| crystal | space group | system | method | remark | result |
|---|---|---|---|---|---|
| InGaZnO4 (IGZO) | #10 | vacancy-Ga pair (V(O)–Ga(Zn)), with its cations ordered, on the O site with 3 In + 1 Zn neighbours at a mean 2.12 Å, net spin 1 μB at charge +2 and 0 μB at charge +1, in a metastable form at charge +1 | r²SCAN | one charge is never the lowest (negative U); the pair isn't bound at some charges; one vibration describes it poorly; from an extrapolated curve; such barriers missed their lab check, and real ones can be far lower | classical capture barrier from the configuration-coordinate curves (electron capture at charge +2) 0.04 eV; Marcus capture barrier (electron capture at charge +2) 0.05 eV; Marcus capture barrier (hole capture at charge +1) 0.00 eV |
| 4H-silicon carbide | - | N interstitial defect (N(i)), net spin 1 μB at charge 0 and 0 μB at charge -1, in a metastable form at charge -1 | HSE | such barriers missed their lab check, and real ones can be far lower | classical capture barrier from the configuration-coordinate curves (electron capture at charge 0) 0.00 eV; Marcus capture barrier (electron capture at charge 0) 0.00 eV; Marcus capture barrier (hole capture at charge -1) 0.64 eV |